Simulation summary

TiNbTaC3 (Imm2) by mBEEF (remark: doubtful: it includes the strain energy of another functional's geometry) => enthalpy of formation -0.75 eV/atom
AgCuS (P6$_3$/mmc) by HSE06 => enthalpy of formation -0.16 eV/atom
ordered Rb$_{0.5}$Cs$_{0.5}$NaSe$_{0.5}$S$_{0.5}$ (Imm2) by HSE06 => enthalpy of formation -1.18 eV/atom
Al$_3$GaO$_8$Si (Cm) by r²SCAN => enthalpy of formation -2.94 eV/atom